Task: estimate the r2SCAN meta-GGA result for monoclinic Mg4RhPt (space group #12).
Answer: elastic constant C11 83.6 GPa, elastic constant C12 65.0 GPa, elastic constant C13 36.5 GPa, elastic constant C22 119 GPa, elastic constant C23 64.9 GPa and elastic constant C33 174 GPa